Calculated properties

r²SCAN+rVV10 shifted to the HSE06 gap run on TlNbOI4 (space group C2) finished: calculated onset above band gap = 0.29 eV, onset of direct absorption at 10 per μm = 1.76 eV, direct absorption at 589 nm = 31 per μm, efficiency of an ideal solar cell 0.5 μm thick by direct absorption = 23.0 %
HSE06 hybrid DFT run on C16H14N4O (space group P21) finished: calculated least direct gap = 4.97 eV, calculated band gap with spin-orbit coupling = 4.95 eV
r²SCAN+rVV10 run on trigonal AcH2Br (space group P-3m1) finished: electron mass (in the ab plane) = 1.0 m_e, electron mass (along c) = 1.9 m_e
r²SCAN+U run on Cs2ScPu3O12 (space group C2/m) finished: energy above hull = 62 meV/atom, density = 6.34 g/cm³
r²SCAN+rVV10 shifted to the HSE06 gap run on triclinic C12H8F3N3O (space group P-1) finished: onset of direct absorption at 1 per μm = 3.42 eV, calculated onset above band gap = 0.07 eV, onset of direct absorption at 10 per μm = 3.59 eV, direct absorption at 589 nm = 0.00 per μm, efficiency of an ideal solar cell 0.5 μm thick by direct absorption = 1.6 %
r2SCAN meta-GGA run on ErCo4B (space group P6/mmm) finished: shear modulus = 78.3 GPa, Young's modulus = 204 GPa, Poisson ratio = 0.30, density = 9.47 g/cm³, hydrostatic bulk modulus = 172 GPa, universal anisotropy index = 0.08
r²SCAN+rVV10 run on monoclinic Rb2AmBr6 (space group C2/m) finished: volume = 34.4 Å³ per atom
r²SCAN shifted to the HSE06 gap run on rhombohedral Li7N2I (space group R3m) finished: refractive index at long wavelengths = 2.09, electronic permittivity = 4.36, refractive index at 589 nm = 2.21, birefringence at long wavelengths = 0.028, birefringence at 589 nm = 0.033, Abbe number = 11
r2SCAN meta-GGA run on orthorhombic YRuB2 (space group Pnma) finished: formation energy = -0.65 eV per atom
r2SCAN meta-GGA run on cubic HfTaFe2 (space group Fm-3m) finished: reflectance (450 nm) = 53 %, reflectance (550 nm) = 54 %, reflectance (633 nm) = 54 %, reflectance (650 nm) = 54 %
r2SCAN meta-GGA run on Ca2PdAu3Zn4 (space group P-4m2) finished: absorption of a small sphere in water (400 to 700 nm) = 26 μm²/μm³, absorption of a small sphere in water (700 to 1350 nm) = 3.6 μm²/μm³
r²SCAN shifted to the HSE06 gap run on trigonal Sr3CaTc2N6 (space group P-3m1) finished: refractive index at 589 nm (across c) = 2.60, refractive index at 589 nm (along c) = 2.40
r2SCAN meta-GGA run on tetragonal V2CuSn (space group P4/mmm) finished: states at the Fermi level = 0.39 per eV per atom
r2SCAN meta-GGA run on monoclinic Ca2Nb3Ge4 (space group P21/c) finished: calculated band gap = 0.00 eV
r²SCAN+rVV10 run on triclinic BaSb2F12 (space group P-1) finished: electron mass (at 6° from [111]) = 0.78 m_e, electron mass (at 11° from [1−10]) = 0.81 m_e, electron mass (at 14° from [11−1]) = 0.84 m_e
r2SCAN meta-GGA run on tetragonal Fe3Rh4 (space group I4/mmm) finished: volume = 13.5 Å³ per atom